Simulation summary

According to ωB97X-D3(BJ), gaseous V(SiH3)Cl3 (name: trichloro(silyl)vanadium) has a zero-point energy of 0.796 eV, a lowest harmonic wavenumber of 44 cm-1 and a highest harmonic wavenumber of 2278 cm-1. At the ωB97X-D3(BJ) level, gaseous RhMeCl2⁻ (doublet, anion of: dichloro(methyl)rhodium) shows a zero-point energy of 1.030 eV and a highest harmonic wavenumber of 3132 cm-1. According to ωB97X-D3(BJ), gaseous GeCl4(PMe3)⁺ (doublet, in loosely held pieces, cation of: tetrachloro(trimethylphosphine)germanium) has a zero-point energy of 3.305 eV. According to ωB97X-D3(BJ), gaseous PtCl4⁻ (doublet, anion of: platinum tetrachloride) has a zero-point energy of 0.132 eV, a lowest harmonic wavenumber of 37 cm-1 and a highest harmonic wavenumber of 382 cm-1. According to ωB97X-D3(BJ), gaseous AsH(NMe2) (name: (dimethylamido)hydridoarsenic) has a zero-point energy of 2.447 eV. According to ωB97X-D3(BJ), gaseous GaCp⁺ (doublet, cation of: (cyclopentadienyl)gallium) has a zero-point energy of 2.188 eV. According to ωB97X-D3(BJ), gaseous MoH2Cl4⁺ (doublet, in loosely held pieces, cation of: tetrachlorodihydridomolybdenum) has a zero-point energy of 0.490 eV, a lowest harmonic wavenumber of 53 cm-1 and a highest harmonic wavenumber of 4390 cm-1. According to ωB97X-D3(BJ), gaseous Co2(CO)8⁺ (doublet, rearranged, cation of: dicobalt octacarbonyl) has a zero-point energy of 1.824 eV. At the ωB97X-D3(BJ) level, gaseous Pt(allyl)2⁻ (doublet, rearranged, anion of: bis(allyl)platinum) (remark: the ion is at best metastable) shows a zero-point energy of 3.891 eV. According to ωB97X-D3(BJ), gaseous GaMe(NMe3)⁺ (doublet, cation of: methyl(trimethylamine)gallium) has a zero-point energy of 4.340 eV. According to ωB97X-D3(BJ), gaseous SiCl(OMe)⁺ (doublet, cation of: chloro(methoxo)silicon) has a zero-point energy of 1.210 eV, a lowest harmonic wavenumber of 59 cm-1 and a highest harmonic wavenumber of 3223 cm-1. According to ωB97X-D3(BJ), gaseous SrO (name: strontium monoxide) has a zero-point energy of 0.044 eV and a harmonic wavenumber of 707 cm-1.